Simulation summary

compound & space group & case & theory & remark & result \\
\hline
triclinic AlSi$_5$B$_{23}$(1-10) surface & P1 & - & r²SCAN+rVV10 & - & surface energy 2.0 J/m^2 \\
orthorhombic Ag$_2$InSbO$_6$ & Cccm & - & r²SCAN+rVV10 & - & mass density 7.11 g cm⁻³; decomposition energy (negative if stable) 79 meV atom⁻¹; cohesive energy 3.96 eV/atom; density of states at the Fermi level 0.38 per eV per atom \\
Au2RuSe3 & P21 & - & r²SCAN+rVV10 & - & heat of formation 0.0 eV/atom \\
Sr3NiPd8 & P-6m2 & - & PBEsol & the magnetic order is undecided & maximum magnetic moment on an individual atom 0.59 Bohr magnetons; net magnetization 0.03 T; abs(P(E$_F$)) 5 %; energy of the lowest non-ferromagnetic order relative to the ferromagnetic state 0.0 meV per magnetic atom \\
monoclinic CaYTiNbO$_6$ & Cc & - & r2SCAN & - & volume per atom 12 A^3/atom \\
cubic ScMg$_3$Pd$_4$BiTe$_3$ & P-43m & - & r²SCAN+rVV10 & - & mass density 7.29 g cm⁻³; decomposition energy (negative if stable) 88 meV atom⁻¹; cohesive energy 3.89 eV/atom; density of states at the Fermi level 0.03 per eV per atom \\
orthorhombic Cu$_2$FeS$_3$ & Imm2 & - & r2SCAN & - & mass density 4.34 g cm⁻³; decomposition energy (negative if stable) 19 meV atom⁻¹; cohesive energy 3.99 eV/atom; density of states at the Fermi level 0.66 per eV per atom \\
triclinic Be$_2$B$_6$O$_{11}$ & P-1 & - & r2SCAN & - & mass density 3.18 g cm⁻³; cohesive energy 6.63 eV/atom \\
CrB-type YCo(010) surface & Cmcm & - & r2SCAN & - & surface energy 0.8 J/m^2 \\
hexagonal WRe$_3$C$_2$(20-21) surface & P-6m2 & - & r2SCAN & - & surface energy 3.7 J/m^2 \\
post-spinel NaCrTiO$_4$ & - & - & r²SCAN+U & - & calculated bandgap energy 1.4 eV \\
rhombohedral CuFe(BO$_3$)$_2$ & R-3 & - & r²SCANh & - & calculated bandgap energy 1.7 eV \\
Sb2Te2S & R-3m & - & r²SCAN+rVV10 & - & magnetization M 0.0 μB per atom \\
BaBe(CO3)2 & C2 & - & HSE06 & - & volume per atom 13 A^3/atom \\
full-Heusler Co$_2$FeGe & - & double counting: fixed, bands: r2scan, kelvin: 600 & r²SCAN+DMFT at 600 K with a fixed double counting, paramagnetic & - & DMFT gap in the paramagnetic phase 0.0 eV; maximum persistent local magnetic moment along one axis in the paramagnetic state (DMFT) 2.56 Bohr magnetons; largest instantaneous local magnetic moment along one axis from DMFT 2.76 Bohr magnetons \\
triclinic BaV$_2$O$_2$F$_8$ & P-1 & - & a learned potential, harmonic, on a structure that the potential relaxed and DFT didn't & - & wavenumber of the lowest-lying q = 0 optical phonon computed with an ML potential (negative for an unstable mode) 34 cm^-1; ML-potential frequency of the top Gamma-point phonon excluding the LO shift 1085 cm^-1; lowest cell-doubling zone-boundary phonon frequency (MLIP, imaginary modes shown as negative) -7 cm^-1; highest phonon wavenumber calculated with a machine-learning force field 1086 cm^-1 \\